Calculated properties

| crystal | case | method | result |
|---|---|---|---|
| polar Pca2₁ Hf0.5Zr0.5O2 containing Sr on 3.12% of cation sites together with compensating O-site vacancies on 1.56% of O sites | (111)-oriented film at +3% biaxial strain, single Zr16Hf15SrO63 special quasirandom structure | r²SCAN+rVV10 | mean q_B(Sr) 1.60 e; mean q_B(Hf) 2.73 e; mean q_B(Zr) 2.69 e; mean q_B(O) -1.36 e |
| polar Pca2₁ ZrO2 containing Sr on 3.12% of cation sites together with compensating O-site vacancies on 1.56% of O sites | (001)-oriented film at -1% biaxial strain, single Zr31SrO63 special quasirandom structure | r²SCAN+rVV10 | mean q_B(Sr) 1.59 e; mean q_B(Zr) 2.68 e; mean q_B(O) -1.35 e |